[r2SCAN0] Ca6SiGeO2 [Imm2]: energy of mixing from Ca3SiO and Ca3GeO in the Imma structure = 0.019 meV/atom